First-principles data

Within HSE06 hybrid DFT, the Sc-U-Re compound Sc3URe8 (P3m1) is found to have a calculated band gap of 0.00 eV.